DFT results

Q: What does detailed balance with unit sticking on optB88-vdW//rev-vdW-DF2 give for BH2N(CH3)2 adsorbed on Mo(110) (remark: the same calculation in rev-vdW-DF2 missed its lab check on binding energies)?
A: The log10 of the desorption rate constant in s⁻¹ at 200 °C is -7.2, the log10 of the desorption rate constant in s⁻¹ at 300 °C is -2.8 and the log10 of the desorption rate constant in s⁻¹ at 400 °C is 0.2.

Task: estimate the detailed balance with unit sticking on optB88-vdW//rev-vdW-DF2 result for SiHI3* on Si-terminated t-MoSi2(112) (remark: the same calculation in rev-vdW-DF2 missed its lab check on binding energies; a pose with a barely broken bond is lower; some starts fell apart, so it may be short-lived).
Answer: log10 of the desorption rate constant in s⁻¹ at 200 °C 8.6, log10 of the desorption rate constant in s⁻¹ at 300 °C 10.0 and log10 of the desorption rate constant in s⁻¹ at 400 °C 11.0

Q: What does detailed balance with unit sticking on r2SCAN+rVV10//rev-vdW-DF2 give for SiO adsorbed on Ru(10-11) (remark: the same calculation in rev-vdW-DF2 missed its lab check on binding energies)?
A: The log10 of the desorption rate constant in s⁻¹ at 200 °C is -25.7, the log10 of the desorption rate constant in s⁻¹ at 300 °C is -18.3 and the log10 of the desorption rate constant in s⁻¹ at 400 °C is -13.2.

Q: What does detailed balance with unit sticking on rev-vdW-DF2 give for N2 adsorbed on the Ir(211) surface (remark: this method missed its lab check on binding energies)?
A: The log10 of the desorption rate constant in s⁻¹ at 200 °C is 5.4, the log10 of the desorption rate constant in s⁻¹ at 300 °C is 7.0 and the log10 of the desorption rate constant in s⁻¹ at 400 °C is 8.2.

Q: What does detailed balance with unit sticking on optB88-vdW//rev-vdW-DF2 give for CpH adsorbed on Ni/Si-terminated NiSi(010) (axes b < a < c) (remark: the same calculation in rev-vdW-DF2 missed its lab check on binding energies)?
A: The log10 of the desorption rate constant in s⁻¹ at 200 °C is -4.3, the log10 of the desorption rate constant in s⁻¹ at 300 °C is -0.3 and the log10 of the desorption rate constant in s⁻¹ at 400 °C is 2.5.